Computed values

formula & symmetry & case & functional & remark & result \\
\hline
hydroxylated α-cristobalite SiO$_2$(101) (single silanols, 4.9 OH/nm²) & - & band of the bend of OH bonded to Si (mixed with the Si-O stretch of OH bonded to Si; motion of the slab's own bonds; the higher in wavenumber of 2 such; one mode per cell) at the reacting site before the step O-MoOCl3* + NH3 → O-MoOCl2(NH2)* + HCl (earlier: MoOCl4 binds at O-H and loses Cl as HCl), 1.6 nm² cell & rev-vdW-DF2 & such values missed their lab check in r2SCAN+rVV10 & ν̃_harm 933 cm^-1 \\
gaseous AlCl(NiPr2) & - & name: chloro(diisopropylamido)aluminium & binary-encounter-Bethe (BEB) theory on G0W0 levels//ωB97X-D3(BJ) & not checked against measurements & Maxwellian-averaged ionization rate coefficient at an electron temperature of 2 eV 8.4e-16 m³/s; Maxwellian-averaged ionization rate coefficient at an electron temperature of 3 eV 6.1e-15 m³/s; Maxwellian-averaged ionization rate coefficient at an electron temperature of 5 eV 3.8e-14 m³/s; Maxwellian-averaged ionization rate coefficient at an electron temperature of 10 eV 1.9e-13 m³/s \\
amorphous In-Ga-Zn-O (In:Ga:Zn = 2:3:1) & - & metal with a share of the trapped electrons at interstitial H (charge -1; with two electrons trapped on metals) & LAK on r²SCAN geometries & such values missed their lab check; a learned potential made the glass; some sites may ionize in a larger cell; some sites include a lasting rearrangement of the glass; most sites are probably less stable than at charge +1 & ⁶⁷Zn nuclear quadrupole coupling constant C_Q (mean absolute value, 4 sites with Zn in that position) 15.7 MHz; smallest absolute ⁶⁷Zn quadrupole coupling constant C_Q among 4 sites occupied by Zn 9.2 MHz; max abs(C_Q) of ⁶⁷Zn over 4 sites where the atom is Zn 23.7 MHz; 1σ scatter of absolute ⁶⁷Zn C_Q values over 4 sites occupied by Zn 6.1 MHz \\
amorphous In-Ga-Zn-O (In:Ga:Zn = 4:1:1) & - & O atom (bonded to 3 In and 1 Ga; 3.18 Å from the defect) at an O vacancy holding one H (charge +1; as H on metal; the missing O was bonded to 3 In; nearest metals In at 2.1 Å, In at 2.2 Å, In at 2.9 Å, In at 3.7 Å and In at 3.7 Å) & LAK on r²SCAN geometries & such values missed their lab check; a learned potential made the glass & oxygen-17 quadrupolar coupling C_Q -2.85 MHz \\
interstitial H near the interface of SiO2 on relaxed Si0.25Ge0.75(001) & - & 1.0 Å into the amorphous SiO2 from interface 2, bonded to 1 Ge + 1 Si at charge +1, bonded to 1 Si at charge -1 & hybrid DFT (HSE06) & one site in one model; a metastable level; its depth differs with its charge; this method missed its lab check; includes rebonding & vertical CTL from q = 0 to q = -1 with respect to the Si$_{0.25}$Ge$_{0.75}$ VBM 0.88 eV; lattice relaxation energy following the vertical 0 → -1 transition 0.46 eV; ΔQ (0/-1) 13.1 amu^½ Å \\
Ta4N5 & I4/m & B trapped at a vacancy of Ta, B next to 3 N, including the vacancy's formation, B taken from α-rhombohedral B, removed Ta referred to the pure element & RPBE on rescaled r²SCAN geometries & not checked against measurements & solution energy E$_{sol}$ excluding zero-point energy 2.69 eV \\
reaction Ir(CH2CHCH2)(CO)3(g) + 3 (CH3)2NNH2(g) → Ir(s) + 3 CH3NCH2(g) + 3 HCN(g) + 3 CO(g) + 11/2 H2(g) & - & - & ωB97M(2) with measured sublimation enthalpies & the same calculation in ωB97M-V missed its lab check & enthalpy change of the reaction at 298 K 5.56 eV \\
NbF$_5$·THF(g) → NbF$_5$(g) + THF(g) & - & thf: tetrahydrofuran & r²SCAN-D4//ωB97X-D3(BJ) & not checked against measurements & BDE at 0 K 1.13 eV \\
Al–CH$_3$ bond cleavage in Al(acac)(CH$_3$)$_2$* giving Al(acac)(CH$_3$)* + CH$_3$* on Ni(111) & - & acac: acetylacetonate & harmonic transition-state theory on optB88-vdW//rev-vdW-DF2 & the same calculation in rev-vdW-DF2 missed its lab check on barriers; DFT didn't follow the whole path & log10 of the reverse reaction rate per site in s⁻¹ at unit coverages and 300 °C 5.1; base-10 logarithm of the reactive sticking coefficient at 300 °C 0.0 \\
anatase titania & I4$_1$/amd, no. 141 & Ti vacancy defect, net spin 1 μB at charge -3 and 0 μB at charge -4 & DD-r²SCAN & one charge is never the lowest (negative U); such values missed their lab check & vertical emission energy for radiative electron capture at charge state -3 0.96 eV \\
Al–N bond cleavage in Al(OH)F(H$_2$O)-NHAl(OH)$_2$(H$_2$O) (a cluster model of AlN) by HCl in aqueous solution & - & 3 further explicit waters, etchant at 1 mol/L, its parts already together, a path on which the metal first binds the new group & PBE0-D3(BJ)/SMD//B3LYP-D4 & this method missed its lab check; includes the metal's uptake of water; the metal may hold too few waters; forms with a further bridge, which can be much lower, were left out & free energy of the pre-reaction complex with respect to the isolated reactants at 25 °C -53.4 kJ mol⁻¹; ΔG‡(TS1) vs. separated reactants (Al–Cl formation, 25 °C) -6.4 kJ mol⁻¹; free energy at 25 °C of the intermediate with the bond unbroken and a new non-aqua ligand on the metal centre, relative to the isolated reactants -31.7 kJ mol⁻¹; Gibbs free energy of TS2 (Al–N bond cleavage with H transfer) relative to the separated reactants at 25 °C 31.0 kJ mol⁻¹; Gibbs free energy change from the separated reactants to the product complex at 25 °C -75.4 kJ mol⁻¹ \\
gas-phase dissociative electron attachment e⁻ + Hf(GeH3)(NMe2)3 → Hf(NMe2)3⁻ + GeH3 & - & - & r²SCAN-D4//ωB97X-D3(BJ) & not checked against measurements & E$_{th}$ (thermochemical, 0 K) 2.95 eV \\
monoclinic zirconium oxide & - & Ca-F pair (Ca$_{\mathrm{Zr}}$–F$_{\mathrm{O}}$), charge 0, spin 1/2, on the O site with 3 Zr at a mean 2.09 Å, about C1 symmetry, nucleus: O with 2 Zr at 2.06 to 2.14 Å, 1 O at 2.13 Å and 1 Ca at 2.36 Å, with the most spin & r²SCAN on HSE06 geometries & this charge is never the stable one & oxygen-17 quadrupole coupling constant (QCC) -9.66 MHz; spin density integrated over the atom's Voronoi cell 0.575 electrons \\
hydrogen ingress at the (10$\bar{1}$1) face of ruthenium & - & the most weakly bound atom of an adsorbed layer of 10.6 H atoms/nm² (7 per cell), with the others left on the surface, from its most stable site on the surface to that up to 2.15 Å deep, no tunneling & BEEF-vdW + harmonic transition-state theory on rescaled rev-vdW-DF2 geometries and vibrations & not checked against measurements; the saddle leads to a state with another adatom moved & log10 k (k in s⁻¹) at 200 °C -0.8; log10 k (k in s⁻¹) at 300 °C 1.6; log10 k (k in s⁻¹) at 400 °C 3.3 \\
Ge(100)-(2×1), with one OH and one H on each dimer, and every OH on the same side of the row & - & band of the N-C stretch of CH2 bonded to C and N (mixed with the C-C stretch of CH3 bonded to C; rock of CH3 bonded to C; 2 modes per cell) at the reacting site after the step O-H* + Hf(NEtMe)4 → O-Hf(NEtMe)3* + HNEtMe, 1.3 nm² cell & r²SCAN+rVV10 & the product may have lower forms & ⟨d⟩ of the stretching bonds 1.458 Å; Cartesian IFC between the bonded atoms in the bond direction 18.6 eV/Å²; relative contribution of the named vibration to the band 25 % \\
amorphous In-Ga-Zn-O (In:Ga:Zn = 1:4:1) & - & O atom (bonded to 2 Ga and 2 Zn; 2.46 Å from the defect) at an O vacancy holding two H (charge 0; as two H on metals; the missing O was bonded to 3 Ga and 1 Zn; nearest metals Ga at 1.7 Å, Ga at 2.0 Å, Ga at 2.4 Å, Zn at 2.7 Å and Ga at 3.5 Å) & LAK on r²SCAN geometries & such values missed their lab check; a learned potential made the glass & oxygen-17 quadrupolar coupling C_Q -2.91 MHz \\
ZnO:Mo (P6_3mc, N_Mo = 5.9×10²⁰ cm⁻³, substitutional on 1.39% of the Zn sublattice) & - & periodic array of neutral dopants, at the undoped r2SCAN lattice, site symmetry 3m, no spin-orbit coupling & DFT (r2SCAN) & not checked against measurements; the Fermi level is uncertain & Fermi energy E$_F$ above the conduction-band minimum (CBM) 1.199 eV \\
protonolysis channel of the gas-phase Al(C$_2$H$_5$)$_3$ + CH$_3$C(O)OH reaction leading to Al(CH$_3$C(O)O)(C$_2$H$_5$)$_2$ + C$_2$H$_6$ & - & - & transition-state theory with Eckart tunneling on PBE0-D3(BJ)//ωB97X-D3(BJ) & the same calculation in ωB97M-V missed its lab check on rates; in ωB97M-V at 300 °C it's limited by collisions, so only an upper bound; overstated, as the saddle lies below the reactants & log10 k at 100 °C (high-pressure limit, k in cm³ molecule⁻¹ s⁻¹) -9.5; log10 k at 200 °C (high-pressure limit, k in cm³ molecule⁻¹ s⁻¹) -9.4; log10 k at 300 °C (high-pressure limit, k in cm³ molecule⁻¹ s⁻¹) -9.4; log10 k at 400 °C (high-pressure limit, k in cm³ molecule⁻¹ s⁻¹) -9.4 \\
reactant complex of the gas-phase abstraction Cu(iPr-amd) + NH2 → Cu(CH3CH(CH2)NC(CH3)NCH(CH3)CH3) + NH3 & - & doublet; iPr-amd: N,N'-diisopropylacetamidinate & PBE0-D3(BJ)//ωB97X-D3(BJ) & not checked against measurements & ΔH_298 with respect to the isolated reactants -243.8 kJ mol⁻¹ \\
decomposition of surface-bound MoOCl$_4$ to surface-bound MoCl$_4$ and O on Mo(321) with 5.4 coadsorbed Al atoms per nm² & - & 1.11 nm² cell & r²SCAN+rVV10//rev-vdW-DF2 & the same calculation in rev-vdW-DF2 missed its lab check on clean surfaces' barriers; an adsorbed state may be short-lived; it may split as it lands & reaction barrier measured from the adsorbed reactant 0.49 eV \\
bixbyite In2O3 & Ia-3 & Si on In's site next to Zn on In's site, charge +1, spin 1/2, on the In site with 6 O at a mean 2.19 Å and the In site with 6 O at a mean 2.19 Å, about C1 symmetry, nucleus: O with 3 In at 2.12 to 2.20 Å and 1 O at 2.23 Å, with the most spin & r²SCAN on HSE06 geometries & a lower, rearranged state exists & oxygen-17 quadrupole coupling constant (QCC) -6.76 MHz; spin density integrated over the atom's Voronoi cell 0.535 electrons \\
(100) face of TiN with no adsorbed species & - & one impact of a neutral 50 eV Ar atom, incident at 55° from the normal, on a line that passes 1.00 Å from N at the top and 0.68 Å from Ti 0.2 Å below the top, slab at 0 K, at the moment of the greatest force on the projectile & PBEsol on r²SCAN geometries & not checked against measurements; one trajectory, not a mean & potential energy U, with U = 0 for the slab at rest and the projectile infinitely far away 17.20 eV \\
ordered AlSb$_{0.75}$As$_{0.25}$ & P$\bar{4}$3m, no. 215 & N interstitial defect, an ordered alloy & DD-RSH-CAM & a lower state may be missing; spin-orbit coupling matters here, and is left out; this method missed its lab check & charge-state transition level (1+/0) referenced to the VBM 0.26 eV; charge-state transition level (1+/0) under the CBM 1.21 eV; charge-state transition level (0/1−) referenced to the VBM 0.93 eV; charge-state transition level (0/1−) under the CBM 0.54 eV; charge-state transition level (1−/3−) referenced to the VBM 1.05 eV; charge-state transition level (1−/3−) under the CBM 0.42 eV \\
SiHCl(OH)$_2$ + H$_2$O → SiH(OH)$_3$ + HCl (gas-phase protonolysis) & - & - & PW6B95-D3(BJ)//ωB97X-D3(BJ) & - & H(products) − H(reactants) at 298 K -8.9 kJ mol⁻¹ \\
adsorbed H$_2$ on IrAl(110) (mixed Al/Ir termination, Cl precoverage 8.8 nm⁻²) & - & 1.02 nm² cell & r²SCAN+rVV10//rev-vdW-DF2 & the same calculation in rev-vdW-DF2 missed its lab check on clean surfaces & adsorption energy E$_{ads}$ (negative = bound) -0.04 eV \\
[Cr(H$_2$O)$_6$]³⁺ + C$_2$H$_4$O$_7$P$_2$⁴⁻ ⇌ [Cr(C$_2$H$_5$O$_7$P$_2$)(OH)(H$_2$O)$_3$]⁻ + 2 H$_2$O (aq) & - & ligand, in any protonation state: 1-hydroxyethane-1,1-diphosphonate & LC-ωPBE-D3(BJ)/SMD//B3LYP-D4 with no outer waters & the same calculation in ωB97M-V/SMD missed its lab check; the method's mean absolute error on like measurements is 10.4 log units & log K for binding at 25 °C 53.7 \\
hexagonal lanthanum(III) oxide & - & N-Zr pair (N$_{\mathrm{O}}$–Zr$_{\mathrm{La}}$), charge +1, spin 1/2, on the O site with 6 La at a mean 2.73 Å, about C1 symmetry & PBEsol on HSE06 geometries & this charge is never the stable one & integrated spin density summed over all La sites 0.06 electrons; integrated spin density summed over all N sites 0.78 electrons; integrated spin density summed over all O sites 0.18 electrons; integrated spin density summed over all Zr sites -0.01 electrons \\
the gas-phase abstraction AlH(CH3)2 + CF3 → AlH(CH2)(CH3) + CHF3 & - & - & ωB97M-V//ωB97X-D3(BJ) & this method missed its lab check on activation energies & enthalpy of the doublet transition state relative to the separated reactants at 298 K 27.0 kJ mol⁻¹ \\
NiCp(NO) adsorbed on Ni-terminated δ-Ni2Si(100) (axes b < a < c) precovered with 2.9 N(CH3)2 per nm² & - & 1.05 nm² cell & rev-vdW-DF2 & the layer rearranges into a higher form than its reference, and a lower one may exist; an adsorbate's ring lies on the surface, and has nearly left its metal & net adsorbate charge (Bader partitioning of the electron density) -0.69 e; change in work function due to adsorption 0.24 eV; upper end of the adsorbate's harmonic vibrational spectrum 3121 cm^-1 \\
AlN(10$\bar{1}$0) (clean surface) & - & C atom (in C2H6N; bonded to 3 H and N; C-N 1.47 Å) of the adsorbed product of the step Hf(NMe2)4 → Hf(NMe2)3* + NMe2*, coverage 1.08 per nm² & PBEsol ΔSCF on r²SCAN+rVV10 geometries & not checked against measurements; the product may have lower forms & C 1s core-level shift (CLS) vs. C bonded to 3 H and N in gas-phase TDMAH, averaged over 8 such atoms -0.93 eV \\
amorphous In-Zn-O with In:Zn = 1:2 & - & Zn atom (bonded to 3 O; 3.20 Å from the defect) at an O vacancy holding one H (charge -1; as H on metal; the missing O was bonded to 1 In and 3 Zn; nearest metals Zn at 1.9 Å, Zn at 2.1 Å, In at 2.3 Å, Zn at 2.4 Å and Zn at 2.8 Å) & DFT (r2SCAN) & not checked against measurements; a learned potential made the glass; it may ionize in a larger cell; metals trap two of the electrons, and in HSE06 such forms are almost never as stable as charge +1; without the cell's charged background, about 0.2 eV higher per unit of positive charge; with the core hole its sign may differ & initial-state chemical shift of the Zn 1s binding energy from its mean in the defect-free film 0.97 eV; defect-induced initial-state shift in the Zn 1s binding energy of the same atom 0.02 eV \\
reduced-density amorphous InGaZnO$_4$ (ρ = 5.24 g cm⁻³) & - & In atom (with a share of the trapped electrons; neighbours O at 2.06, 2.14 and 2.17 Å; nearest metal In at 2.84 Å; 1.57 Å from the defect) at an O vacancy with one H 4.2 Å away (charge -1; as H on metal; the missing O was bonded to 2 In and 1 Zn; the metals nearest to the vacant site are In at 1.6 Å, In at 1.8 Å, Zn at 2.2 Å, Zn at 2.6 Å and In at 3.4 Å) & LAK on r²SCAN geometries & such values missed their lab check, which had only other elements; a learned potential made the glass; metals trap two of the electrons, and in HSE06 such forms are almost never as stable as charge +1 & ¹¹⁵In nuclear quadrupole coupling constant (C_Q) 299 MHz; electric-field-gradient (EFG) asymmetry η 0.30 \\